First-principles data

PdPtNi3 [#6] | HSE06 hybrid DFT (remark: doubtful: it includes the strain energy of another functional's geometry) | enthalpy of mixing ΔH_mix from the Pm end members Pt2Ni3 and Pd2Ni3 3.553 meV per atom